DFT results

1. Hf-Zr-Pd compound HfZr2Pd5 [Pbam]: r2SCAN ħω_p (intraband, unscreened) 3.09 eV, unscreened plasma energy (minimum over polarisation directions) 2.80 eV, energy of the lowest-lying plasmon 11.49 eV, −ε_1/ε_2 at 633 nm 0.01, solar energy absorption of an opaque layer 45 %, visible transmittance T_vis at a film thickness of 10 nm 31 %
2. Al8C3N4 [R-3m]: r2SCAN ħω_p (intraband, unscreened) 1.79 eV, unscreened plasma energy (minimum over polarisation directions) 0.05 eV, energy of the lowest-lying plasmon 1.10 eV, width of the transparency window above the plasmon 3.46 eV, solar energy absorption of an opaque layer 80 %, visible transmittance T_vis at a film thickness of 10 nm 91 %
3. Rh-Ir compound RhIr3 [Pm-3m]: r2SCAN ħω_p (intraband, unscreened) 10.01 eV, −ε_1/ε_2 at 633 nm 0.67, solar energy absorption of an opaque layer 19 %, visible transmittance T_vis at a film thickness of 10 nm 9 %, average interband dielectric loss factor ε″ over the 800–2500 nm band 53
4. Cr-Mn-Zn compound Cr2MnZn [P4mm]: r2SCAN ħω_p (intraband, unscreened) 3.11 eV, unscreened plasma energy (minimum over polarisation directions) 0.34 eV, energy of the lowest-lying plasmon 14.17 eV, solar energy absorption of an opaque layer 51 %, visible transmittance T_vis at a film thickness of 10 nm 23 %, width of the hyperbolic frequency range 0.29 eV